{"compound": "layered hexagonal (held flat) ZnO with Na on 8.33% of the cation sites and In on 8.33% of the cation sites", "system": "stress-free, one quasi-random Zn40Na4In4O48 cell", "method": "r²SCAN+rVV10", "effective coordination number of Zn": 4.3, "mean bond length of Zn [Å]": 2.027, "effective coordination number of Na": 4.9, "mean bond length of Na [Å]": 2.226, "effective coordination number of In": 4.9, "mean bond length of In [Å]": 2.105}
{"compound": "rs-CaO (16-f.u. supercell, 1 Ca replaced with Zn)", "system": "I4mm structure at its equilibrium lattice parameters", "method": "r²SCAN+rVV10", "remark": "not checked against measurements; functionals give different space groups", "effective coordination number of Zn": 6, "largest displacement of Zn from its ideal site [Å]": 0.02, "largest displacement of O from its ideal site [Å]": 0.07}